formula & case & method & remark & result \\
\hline
the reaction Ru(CH2CHCHCH2)(PhEt)* → Ru(CH2CHCHCH)(PhEt)* + H* on Ru(0001) precovered with 1.3 PhEt per nm² & 1.59 nm² cell, PhEt: ethylbenzene & harmonic transition-state theory on optB88-vdW//rev-vdW-DF2 & the same calculation in rev-vdW-DF2 missed its lab check on clean surfaces' barriers; an adsorbate's ring lies on the surface, and has nearly left its metal; may be too fast, as any rise to the separated fragments isn't counted & log10 of the forward rate constant in s⁻¹ at 200 °C 8.6; log10 of the forward rate constant in s⁻¹ at 300 °C 9.2; log10 of the forward rate constant in s⁻¹ at 400 °C 9.7 \\
CH$_3$OH* → CH$_3$* + OH* on CH$_2$CHCH$_2$/Ir(211) (CH$_2$CHCH$_2$ precoverage = 1.8 nm⁻²) & supercell area of 1.09 nm² & harmonic transition-state theory on RPBE//rev-vdW-DF2 & - & log10 of the forward rate constant in s⁻¹ at 200 °C -3.0; log10 of the forward rate constant in s⁻¹ at 300 °C -0.2; log10 of the forward rate constant in s⁻¹ at 400 °C 1.7; log10 of the reverse rate constant in s⁻¹ at 300 °C, per site at unit coverages -9.9; log10 of the reactive sticking coefficient at 300 °C, neglecting site blocking by the layer -17.2 \\
dissociation of adsorbed CHCHCCHCHCHC into adsorbed CHCCHCHCHC and CH on Ni/Si-terminated NiSi(010) (lattice parameters b < a < c) & - & harmonic transition-state theory on r²SCAN+rVV10//rev-vdW-DF2 & the same calculation in rev-vdW-DF2 missed its lab check on barriers; the surface itself rearranges; the barrier may be too low, as DFT didn't follow the whole path & log10 of the forward rate constant in s⁻¹ at 200 °C -1.3; log10 of the forward rate constant in s⁻¹ at 300 °C 1.3; log10 of the forward rate constant in s⁻¹ at 400 °C 3.1; log10 of the reverse rate constant in s⁻¹ at 300 °C, per site at unit coverages 3.3 \\
SiCl$_3$–H bond-breaking step SiHCl$_3$* → SiCl$_3$* + H* on Si-terminated t-MoSi$_2$(112) with 8.1 CO nm⁻² preadsorbed & supercell area of 1.24 nm² & harmonic transition-state theory on r²SCAN+rVV10//rev-vdW-DF2 & the same calculation in rev-vdW-DF2 missed its lab check on clean surfaces' barriers; the surface itself rearranges; the layer rearranges into a lower form than its reference; an adsorbed state may be short-lived; the layer has a lower arrangement that the search missed; counts from the reactant's rearranged layer; the top may be too high, as its layer is in a higher form than the reactant's; may include a further rebuilding of the surface; only an estimate, as no saddle converged; may be too fast, as any rise to the separated fragments isn't counted & log10 of the forward rate constant in s⁻¹ at 200 °C 3.7; log10 of the forward rate constant in s⁻¹ at 300 °C 5.1; log10 of the forward rate constant in s⁻¹ at 400 °C 6.1 \\
reaction MoO2(acac)2* + O* → MoO2(CH3C(O)CHC(CH2)O)(acac)* + OH* on Mo(321) & acac: acetylacetonate & harmonic transition-state theory on r²SCAN+rVV10//rev-vdW-DF2 & the same calculation in rev-vdW-DF2 missed its lab check on barriers; the barrier may be far too high, as the path may not begin at the reactant's lowest pose & log10 k$_{fwd}$ (s⁻¹ per site, unit coverages) at 200 °C -4.2; log10 k$_{fwd}$ (s⁻¹ per site, unit coverages) at 300 °C -1.5; log10 k$_{fwd}$ (s⁻¹ per site, unit coverages) at 400 °C 0.4; log10 of the reverse rate constant in s⁻¹ at 300 °C, per site at unit coverages -7.7 \\
*CH$_3$CHCH$_3$ → *CH$_3$CCH$_3$ + *H on NiAl(100) (Al-terminated) & - & harmonic transition-state theory on optB88-vdW//rev-vdW-DF2 & the same calculation in rev-vdW-DF2 missed its lab check on barriers & log10 of the forward rate constant in s⁻¹ at 200 °C 2.2; log10 of the forward rate constant in s⁻¹ at 300 °C 4.1; log10 of the forward rate constant in s⁻¹ at 400 °C 5.5; log10 of the reverse rate constant in s⁻¹ at 300 °C, per site at unit coverages 3.1 \\
*Mo(CO)₆ → *Mo(CO)₅ + *CO on the Si-terminated (110) facet of Mo₅Si₃ & - & harmonic transition-state theory on r²SCAN+rVV10//rev-vdW-DF2 & the same calculation in rev-vdW-DF2 missed its lab check on barriers & log10 of the forward rate constant in s⁻¹ at 200 °C 6.0; log10 of the forward rate constant in s⁻¹ at 300 °C 7.0; log10 of the forward rate constant in s⁻¹ at 400 °C 7.7; base-10 logarithm of the reactive sticking coefficient at 300 °C -6.0 \\
HCHO* decomposition to CH$_2$* + O* over Rh(111) in the presence of coadsorbed ethylcyclopentadienyl (EtCp) at 1.9 nm⁻² & supercell area of 1.57 nm² & harmonic transition-state theory on optB88-vdW//rev-vdW-DF2 & the same calculation in rev-vdW-DF2 missed its lab check on clean surfaces' barriers & log10 of the forward rate constant in s⁻¹ at 200 °C 2.5; log10 of the forward rate constant in s⁻¹ at 300 °C 4.4; log10 of the forward rate constant in s⁻¹ at 400 °C 5.7; log10 of the reverse rate constant in s⁻¹ at 300 °C, per site at unit coverages 3.0 \\
the reaction cyclo[CH2CH2CHCHCH]* → CpH* + H* on Al/Cu-terminated η2-CuAl(001) (axes b < c < a) & - & harmonic transition-state theory on RPBE//rev-vdW-DF2 & - & log10 of the forward rate constant in s⁻¹ at 200 °C 1.9; log10 of the forward rate constant in s⁻¹ at 300 °C 3.9; log10 of the forward rate constant in s⁻¹ at 400 °C 5.3; log10 of the reverse rate constant in s⁻¹ at 300 °C, per site at unit coverages 4.4 \\
Al$_3$Ta(110) surface reaction N(CH$_3$)$_2$* → CH$_3$NCH$_2$* + H* (Al-terminated slab, 17.2 at./nm² of preadsorbed Al) & supercell area of 1.4 nm² & harmonic transition-state theory on r²SCAN+rVV10//rev-vdW-DF2 & the same calculation in rev-vdW-DF2 missed its lab check on clean surfaces' barriers; the barrier may be too high, as the path starts above the reactants' lowest state; the saddle has no imaginary mode on a rigid slab & log10 of the forward rate constant in s⁻¹ at 200 °C -6.1; log10 of the forward rate constant in s⁻¹ at 300 °C -2.6; log10 of the forward rate constant in s⁻¹ at 400 °C -0.1 \\
Al(C2H5)2(Cp)* → Al(C2H5)(Cp)* + C$_2$H$_5$* on the Al/Rh-terminated RhAl(110) surface & - & harmonic transition-state theory on r²SCAN+rVV10//rev-vdW-DF2 & the same calculation in rev-vdW-DF2 missed its lab check on barriers; an adsorbate's ring lies on the surface, and has nearly left its metal & log10 of the forward rate constant in s⁻¹ at 200 °C 10.8; log10 of the forward rate constant in s⁻¹ at 300 °C 11.2; log10 of the forward rate constant in s⁻¹ at 400 °C 11.5; log10 of the reverse rate constant in s⁻¹ at 300 °C, per site at unit coverages 9.2 \\
SiBrCH$_3$* dissociation into CH$_3$* + SiBr* on the silicon-terminated (210) surface of HfSi (b < c < a setting) & - & harmonic transition-state theory on rev-vdW-DF2 & this method missed its lab check on barriers & log10 of the forward rate constant in s⁻¹ at 200 °C -1.3; log10 of the forward rate constant in s⁻¹ at 300 °C 1.2; log10 of the forward rate constant in s⁻¹ at 400 °C 2.9; log10 of the reverse rate constant in s⁻¹ at 300 °C, per site at unit coverages 7.9 \\
reaction SiH2Cl2* → SiH2Cl* + Cl* on Si-terminated IrSi(011) (axes b < a < c) precovered with 4.4 PF3 per nm² & supercell area of 1.57 nm² & harmonic transition-state theory on rev-vdW-DF2 & this method missed its lab check on clean surfaces' barriers & log10 of the forward rate constant in s⁻¹ at 200 °C 1.4; log10 of the forward rate constant in s⁻¹ at 300 °C 3.1; log10 of the forward rate constant in s⁻¹ at 400 °C 4.2; log10 of the reverse rate constant in s⁻¹ at 300 °C, per site at unit coverages -0.2; log10 of the reactive sticking coefficient at 300 °C, neglecting site blocking by the layer -10.3 \\
the reaction SiH3N(CH3)2* → SiH2N(CH3)2* + H* on Si-terminated PtSi(011) (axes b < a < c) precovered with 3.8 CH3 per nm² & 1.58 nm² cell & harmonic transition-state theory on optB88-vdW//rev-vdW-DF2 & the same calculation in rev-vdW-DF2 missed its lab check on clean surfaces' barriers; may be too fast, as any rise to the separated fragments isn't counted & log10 of the forward rate constant in s⁻¹ at 200 °C 7.5; log10 of the forward rate constant in s⁻¹ at 300 °C 8.3; log10 of the forward rate constant in s⁻¹ at 400 °C 8.9 \\
the reaction SiHF* → SiH* + F* on Si/Ti-terminated Ti5Si3(0001) & - & harmonic transition-state theory on r²SCAN+rVV10//rev-vdW-DF2 & the same calculation in rev-vdW-DF2 missed its lab check on barriers; run without spin, with rev-vdW-DF2's change with spin added; the program warned about an electronic state; the barrier may be too low, as DFT didn't follow the whole path & log10 of the forward rate constant in s⁻¹ at 200 °C 10.6; log10 of the forward rate constant in s⁻¹ at 300 °C 11.0; log10 of the forward rate constant in s⁻¹ at 400 °C 11.3; log10 of the reverse rate constant in s⁻¹ at 300 °C, per site at unit coverages 2.0 \\
SiH$_3$N(CH$_3$)$_2$* dissociating to N(CH$_3$)$_2$* + SiH$_3$* on Co/Si-terminated CoSi(100) carrying 0.6 preadsorbed iPr-dad per square nanometre & 1.56 nm² cell, iPr-dad: 1,4-diisopropyl-1,4-diazabutadiene & harmonic transition-state theory on r²SCAN+rVV10//rev-vdW-DF2 & the same calculation in rev-vdW-DF2 missed its lab check on clean surfaces' barriers; it may split as it lands; the energy of spin polarization is rev-vdW-DF2's; only an estimate, as no saddle converged; the slab's lower magnetic state isn't used; may be too fast, as any rise to the separated fragments isn't counted & log10 of the forward rate constant in s⁻¹ at 200 °C -0.6; log10 of the forward rate constant in s⁻¹ at 300 °C 1.8; log10 of the forward rate constant in s⁻¹ at 400 °C 3.6 \\
cyclo[CH$_2$CH$_2$CH$_2$CH$_2$CHCH]* + * → cyclo[CH$_2$CH$_2$CH$_2$CHCHCH]* + H* on Si/Ti-terminated TiSi$_2$(131) in the C54 structure, Miller indices referred to axes with a < b < c & - & harmonic transition-state theory on r²SCAN+rVV10//rev-vdW-DF2 & the same calculation in rev-vdW-DF2 missed its lab check on barriers & log10 of the forward rate constant in s⁻¹ at 200 °C 9.3; log10 of the forward rate constant in s⁻¹ at 300 °C 10.0; log10 of the forward rate constant in s⁻¹ at 400 °C 10.5; log10 of the reverse rate constant in s⁻¹ at 300 °C, per site at unit coverages 9.7; base-10 logarithm of the reactive sticking coefficient at 300 °C 0.0 \\
cyclo[CH(CH$_3$)CH$_2$N(CH$_3$)$_2$SiO]* → SiOCH(CH$_2$N(CH$_3$)$_2$)(CH$_3$)* over the (111)-oriented Ni surface & - & harmonic transition-state theory on RPBE//rev-vdW-DF2 & the surface itself rearranges; further bonds break past the saddle & log10 of the forward rate constant in s⁻¹ at 200 °C -16.9; log10 of the forward rate constant in s⁻¹ at 300 °C -11.7; log10 of the forward rate constant in s⁻¹ at 400 °C -8.1; log10(k_−1/s⁻¹), reverse step, T = 300 °C -5.9 \\
adsorbed-state dissociation Hf(N(CH$_3$)$_2$)(NH$_2$)* → Hf(NH$_2$)* + N(CH$_3$)$_2$* on HfN(100) terminated by both Hf and N & - & harmonic transition-state theory on optB88-vdW//rev-vdW-DF2 & the same calculation in rev-vdW-DF2 missed its lab check on barriers & log10 of the forward rate constant in s⁻¹ at 200 °C -4.8; log10 of the forward rate constant in s⁻¹ at 300 °C -1.7; log10 of the forward rate constant in s⁻¹ at 400 °C 0.5; log10 of the reverse rate constant in s⁻¹ at 300 °C, per site at unit coverages 7.5 \\
the reaction AlH(CH3)2* → AlH(CH3)* + CH3* on Al-terminated RuAl(100) precovered with 1.9 dmbd per nm² & 1.61 nm² cell, dmbd: 2,3-dimethylbutadiene & harmonic transition-state theory on RPBE//rev-vdW-DF2 & - & log10 of the forward rate constant in s⁻¹ at 200 °C 3.9; log10 of the forward rate constant in s⁻¹ at 300 °C 5.5; log10 of the forward rate constant in s⁻¹ at 400 °C 6.6; log10 of the reactive sticking coefficient at 300 °C, neglecting site blocking by the layer -8.0 \\
reaction Zr(cyclo[CCHCHCHCH])(N(CH3)2)3* → Zr(N(CH3)2)3* + cyclo[CCHCHCHCH]* on Al-terminated D023-ZrAl3(110) & - & harmonic transition-state theory on RPBE//rev-vdW-DF2 & - & log10 of the forward rate constant in s⁻¹ at 200 °C 4.5; log10 of the forward rate constant in s⁻¹ at 300 °C 5.8; log10 of the forward rate constant in s⁻¹ at 400 °C 6.8; log10 of the reverse rate constant in s⁻¹ at 300 °C, per site at unit coverages 3.0 \\
elementary step SiH$_2$I$_2$* → SiHI$_2$* + H* on δ-phase Ni$_2$Si(100) in the b < a < c axis setting (Ni termination) with Si pre-adsorbed at 13.4 per nm² & supercell area of 1.05 nm² & harmonic transition-state theory on RPBE//rev-vdW-DF2 & the surface itself rearranges; the reactant is unbound in this method, so this means little & log10 of the forward rate constant in s⁻¹ at 200 °C 8.6; log10 of the forward rate constant in s⁻¹ at 300 °C 9.3; log10 of the forward rate constant in s⁻¹ at 400 °C 9.8 \\
CHNH$_2$* → CNH$_2$* + H* on θ-CuAl$_2$(101) (Al/Cu-terminated) & - & harmonic transition-state theory on rev-vdW-DF2 & this method missed its lab check on barriers & log10 of the forward rate constant in s⁻¹ at 200 °C 2.7; log10 of the forward rate constant in s⁻¹ at 300 °C 4.7; log10 of the forward rate constant in s⁻¹ at 400 °C 6.2; log10 of the reverse rate constant in s⁻¹ at 300 °C, per site at unit coverages 7.4 \\
elementary step AlHF$_2$* + * → AlHF* + F* on Pt(111) & - & harmonic transition-state theory on optB88-vdW//rev-vdW-DF2 & the same calculation in rev-vdW-DF2 missed its lab check on barriers; no saddle was found on the path & log10 of the forward rate constant in s⁻¹ at 200 °C -0.3; log10 of the forward rate constant in s⁻¹ at 300 °C 2.2; log10 of the forward rate constant in s⁻¹ at 400 °C 3.9; log10 of the reverse rate constant in s⁻¹ at 300 °C, per site at unit coverages 13.1; base-10 logarithm of the reactive sticking coefficient at 300 °C -5.5 \\
*Mo(HBr)NBr$_3$ → *MoNBr$_3$ + *HBr on β-Mo$_2$N(001) (Mo/N-terminated) & - & harmonic transition-state theory on RPBE//rev-vdW-DF2 & the program warned about an electronic state; no saddle was found on the path & log10 of the forward rate constant in s⁻¹ at 200 °C 13.0; log10 of the forward rate constant in s⁻¹ at 300 °C 13.1; log10 of the forward rate constant in s⁻¹ at 400 °C 13.1; log10 of the reverse rate constant in s⁻¹ at 300 °C, per site at unit coverages 12.7 \\
reaction H2* → 2 H* on Al-terminated γ-TiAl(110) precovered with 11.0 Cl per nm² & supercell area of 1.37 nm² & harmonic transition-state theory on rev-vdW-DF2 & this method missed its lab check on clean surfaces' barriers; the surface itself rearranges; the layer rearranges into a lower form than its reference; the layer has a lower arrangement that the search missed; the barrier may be too high, as the path starts above the reactants' lowest state; counts from the reactant's rearranged layer; the top may be too high, as its layer is in a higher form than the reactant's; may include a further rebuilding of the surface; the layer is metastable; the saddle is mainly another motion than the bond's breaking & log10 of the forward rate constant in s⁻¹ at 200 °C -6.7; log10 of the forward rate constant in s⁻¹ at 300 °C -3.7; log10 of the forward rate constant in s⁻¹ at 400 °C -1.6 \\
the reaction RuF5* + H* → RuF4* + HF* on Ru/Si-terminated CsCl-type RuSi(110) precovered with 10.3 H per nm² & 0.97 nm² cell & harmonic transition-state theory on rev-vdW-DF2 & this method missed its lab check on clean surfaces' barriers; the layer rearranges into a higher form than its reference, and a lower one may exist; it may split as it lands; an adsorbed state may be short-lived; the barrier may be far too high, as the path may not begin at the reactant's lowest pose; the surface itself rearranges; a lower path, on which other bonds change too, may exist; may be too fast, as any rise to the separated fragments isn't counted & log10 k$_{fwd}$ (s⁻¹ per site, unit coverages) at 200 °C -13.2; log10 k$_{fwd}$ (s⁻¹ per site, unit coverages) at 300 °C -8.9; log10 k$_{fwd}$ (s⁻¹ per site, unit coverages) at 400 °C -5.8 \\
Si$_3$H$_8$* + F* → SiH$_3$SiH$_2$SiH$_2$* + HF* on NbSi$_2$(10$\bar{1}$2) (Si termination, precovered with 16.3 F per nm²) & supercell area of 1.53 nm² & harmonic transition-state theory on optB88-vdW//rev-vdW-DF2 & the same calculation in rev-vdW-DF2 missed its lab check on clean surfaces' barriers; the surface itself rearranges; the layer rearranges into a lower form than its reference; it may split as it lands; the layer rearranges into a higher form than its reference, and a lower one may exist; the layer has a lower arrangement that the search missed; may include a further rebuilding of the surface & log10 k$_{fwd}$ (s⁻¹ per site, unit coverages) at 200 °C -9.7; log10 k$_{fwd}$ (s⁻¹ per site, unit coverages) at 300 °C -5.9; log10 k$_{fwd}$ (s⁻¹ per site, unit coverages) at 400 °C -3.2 \\
reaction CoH(tmeda)Cl* → Co(tmeda)Cl* + H* on Co(0001) & tmeda: tetramethylethylenediamine & harmonic transition-state theory on optB88-vdW//rev-vdW-DF2 & the same calculation in rev-vdW-DF2 missed its lab check on barriers; only an estimate, as no saddle converged & log10 of the forward rate constant in s⁻¹ at 200 °C 8.4; log10 of the forward rate constant in s⁻¹ at 300 °C 9.2; log10 of the forward rate constant in s⁻¹ at 400 °C 9.8 \\
OH* → H* + O* on Al-terminated Ni$_2$Al$_3$(10$\bar{1}$1) & - & harmonic transition-state theory on RPBE//rev-vdW-DF2 & - & log10 of the forward rate constant in s⁻¹ at 200 °C 3.9; log10 of the forward rate constant in s⁻¹ at 300 °C 5.4; log10 of the forward rate constant in s⁻¹ at 400 °C 6.6; log10 of the reverse rate constant in s⁻¹ at 300 °C, per site at unit coverages -0.7 \\